First-principles data

Calculations on Sr2TiNbO6 (P4/mmm, #123) with WC (remark: doubtful: it includes the strain energy of another functional's geometry) yield an E_form of -3.23 eV/atom.

With PBEsol, we obtain for WMoRu6 (P-6m2, #187) an elastic modulus C33 of 640.4 GPa and an elastic modulus C44 of 187.4 GPa.